According to BEEF-vdW, VMn3Ge2C2 [P3m1] has a formation energy from the elements of -0.2 eV atom⁻¹.
According to DFT-PBEsol, In2AlSb3 [Cm] (remark: without LO-TO splitting) has a highest phonon wavenumber at q = 0 (without LO–TO splitting) of 224 1/cm.
According to GFN1-xTB (tight binding), ordered In<sub>0.2</sub>Ga<sub>0.8</sub>P [R3m] ([0001] axis strained uniaxially by -1%) has an atomic volume of 23 Å^3/atom.
At the vdW-DF-C09 level, ZrTiClF<sub>5</sub> [I4mm] (remark: not the ground state; doubtful: it includes the strain energy of another functional's geometry) shows a formation energy from the elements of -3.2 eV atom⁻¹.
At the DFT-PBEsol level, NbTiMo<sub>4</sub> [Cmmm] shows an atomic volume of 16 Å^3/atom.
According to PBEsol+U, VInF<sub>3</sub> [Pm-3m] has a highest spin moment of any atom of 2.734 Bohr magnetons.
According to HISS, LaCu4Pd [F-43m] has an atomic volume of 16 Å^3/atom.
At the SCAN+rVV10 level, RbY<sub>2</sub>TlS<sub>4</sub> [P-6m2] shows a directionally averaged hole effective mass (harmonic mean) of 0.954 m_0.